First-principles data

Calculations on Hf<sub>0.5</sub>Zr<sub>0.5</sub>O<sub>2</sub>:(Sc,P) in the polar Pca2₁ phase, on 9.38% and 9.38% of cation sites respectively (stress-free, one quasi-random Hf13Zr13Sc3P3O64 cell) with r2SCAN+rVV10 yield an average dynamical charge of Sc, Born (transverse) of 3.98 e, an average dynamical charge of Hf, Born (transverse) of 5.17 e, an average dynamical charge of Zr, Born (transverse) of 5.27 e, an average dynamical charge of P, Born (transverse) of 4.35 e and an average dynamical charge of O, Born (transverse) of -2.51 e.